First-principles data

4H-SiC, C_Si-Va_Si pair, 4H polytype, charge -2, spin 1, on the hexagonal site of Si and the quasi-cubic site of Si, about C1 symmetry, nucleus: Si with 4 C at 1.87 to 1.91 Å, 1.89 Å from the atom with the most spin, mean of 2 alike / hybrid DFT (HSE06) (remark: the isotropic part lacks core polarization) / principal ²⁹Si hyperfine value (smallest in size) 17.8 MHz / principal ²⁹Si hyperfine value (middle in size) 18.1 MHz / principal ²⁹Si hyperfine value (largest in size) 19.4 MHz
diamond cubic Si, Sb_Si-Cᵢ pair, charge 0, spin 1/2, about Cs symmetry, nucleus: Si with 1 C at 1.77 Å, 2 Si at 2.31 Å and 1 Sb at 2.67 Å, 2.74 Å from the atom with the most spin / hybrid DFT (HSE06) (remark: the isotropic part lacks core polarization) / principal ²⁹Si hyperfine value (smallest in size) -27.8 MHz / principal ²⁹Si hyperfine value (middle in size) -29.1 MHz / principal ²⁹Si hyperfine value (largest in size) -30.1 MHz
β-Si₃N₄ (space group P6₃/m), C_Si, charge -1, spin 1/2, about C1 symmetry, nucleus: Si with 4 N at 1.72 to 1.77 Å, 3.0 Å from the atom with the most spin / hybrid DFT (HSE06) (remark: this charge is never the stable one; the isotropic part lacks core polarization) / principal ²⁹Si hyperfine value (smallest in size) -71.3 MHz / principal ²⁹Si hyperfine value (middle in size) -71.4 MHz / principal ²⁹Si hyperfine value (largest in size) -83.8 MHz
α-quartz SiO2 (space group P3221), C on Si's site, charge -1, spin 1/2, about C1 symmetry, nucleus: Si with 4 O at 1.60 to 1.63 Å, 2.9 Å from the atom with the most spin / hybrid DFT (HSE06) (remark: this charge is never the stable one; the isotropic part lacks core polarization) / principal ²⁹Si hyperfine value (smallest in size) -56.3 MHz / principal ²⁹Si hyperfine value (middle in size) -56.4 MHz / principal ²⁹Si hyperfine value (largest in size) -68.4 MHz